An Al atom occupying a Sn lattice site (Al_{Sn}) in SnSe [#87] (1 of 12 replaced) was studied in LDA (remark: doubtful: it includes the strain energy of another functional's geometry), where its substitution energy equals -0.35 eV.